HfZrO4 (space group P-4m2), +3% uniaxial strain along [110], other dimensions held by PET-OMat-S+D3(BJ) (machine-learned potential) -> total energy per atom referenced to zero strain 14.01 meV/atom, uniaxial tensile stress (negative in compression) 13.10 GPa
CaCdS3Zn (space group P3m1), (0001) plane strained biaxially by +1% by PET-OMat-S (machine-learned potential) -> total energy per atom referenced to zero strain 1.266 meV/atom, average in-plane normal stress (+ tensile, − compressive) 0.777 GPa
AsGa6P5 (space group P3m1), +2% (0001) biaxial strain, out-of-plane dimension fixed by revPBE -> total energy per atom referenced to zero strain 9.009 meV/atom, average in-plane normal stress (+ tensile, − compressive) 3.114 GPa
O6SnSr2Zr (space group I4/m), (100) plane strained biaxially by -0.8% by MACE-MPA-0 (machine-learned potential) -> total energy per atom referenced to zero strain 1.638 meV/atom, average in-plane normal stress (+ tensile, − compressive) -2.367 GPa
SnSi5 (space group C2/m), +3% biaxial strain in the (100) plane, other dimensions held by PET-MAD-S 1.6 (machine-learned potential) -> total energy per atom referenced to zero strain 21.79 meV/atom, average in-plane normal stress (+ tensile, − compressive) 4.930 GPa
Cd2Hg2STe3 (space group Pm), (100) plane strained biaxially by +1.2% by PW91 -> total energy per atom referenced to zero strain 1.123 meV/atom, average in-plane normal stress (+ tensile, − compressive) 0.429 GPa
4H-CSi, (11-20) plane strained biaxially by +1% by MACE-MPA-0 (machine-learned potential) -> total energy per atom referenced to zero strain 3.373 meV/atom, average in-plane normal stress (+ tensile, − compressive) 5.049 GPa
SZr (space group P4/nmm), (100) plane strained biaxially by -1% by PET-MAD-S 1.6 (machine-learned potential) -> total energy per atom referenced to zero strain 1.311 meV/atom, average in-plane normal stress (+ tensile, − compressive) -1.264 GPa